First-principles data

Formula & Symmetry & System & Method & Remark & Result \\
\hline
monoclinic In2PtPdRh2Sb2 & P2/m, monoclinic & - & r2SCAN+rVV10 & - & computed E_g 0.00 eV \\
Pd20Te7 & R-3 & - & r2SCAN meta-GGA & - & computed E_g 0.00 eV \\
tetragonal InZnTe & I4/mmm, tetragonal & - & r2SCAN+rVV10 & - & computed E_g 0.00 eV \\
rhombohedral In3ScO3 & R3, rhombohedral & - & r2SCAN meta-GGA & - & mean atomic volume 16.9 A^3/atom \\
trigonal Ta4Ba5O15 & P-3m1, trigonal & (0001) slab & r2SCAN meta-GGA & - & ionisation energy 4.97 eV \\
tetragonal Bi10PdCoLa10 & P-4, tetragonal & - & r2SCAN meta-GGA & the magnetic order is undecided & maximum magnetic moment on an individual atom 1.88 μ_B; magnetic polarization J 0.03 T; magnitude of the spin polarization at the Fermi level 22 %; ferromagnetic stabilization energy relative to the lowest competing magnetic order -1 meV per magnetic atom \\
hexagonal Fe3Ge2Si & P6/mmm, hexagonal & double counting: fixed, bands: pbesol, kelvin: 600 & PBEsol+DMFT at 600 K with a fixed double counting & - & smaller of the magnetic-ion shares of the valence and conduction band edge states in DMFT, taken as 0 when no gap exists or a wide band sets it 0.00 % \\
tetragonal PaYCe2O8 & I-4m2, tetragonal & - & r2SCAN meta-GGA & - & mean atomic volume 13.1 A^3/atom \\
orthorhombic VGd2O5 & Pna2_1, orthorhombic & - & r2SCAN+U & - & total magnetic moment per atom 0.00 μ_B/atom \\
rhombohedral ordered GeTe0.5Se0.5 & R-3m, rhombohedral & - & r2SCAN+rVV10 & - & total magnetic moment per atom 0.00 μ_B/atom \\
trigonal CoGe7 & P-3m1, trigonal & - & r2SCAN meta-GGA & - & formation energy from the elements 0.01 eV atom⁻¹ \\
hexagonal Ni3CuCsO8 & P6_3/mmc, hexagonal & - & r2SCAN+U & - & maximum magnetic moment on an individual atom 1.00 μ_B; magnetic polarization J 0.00 T; ferromagnetic stabilization energy relative to the lowest competing magnetic order -27 meV per magnetic atom \\